First-principles data

PBEsol predicts that a neutral N-site vacancy (next to 3 Si) in Hf3Si3N8 (R3, no. 146) (28-atom cell, from the pure elements) (remark: doubtful: it includes the strain energy of another functional's geometry) has a defect formation energy of 5.04 eV.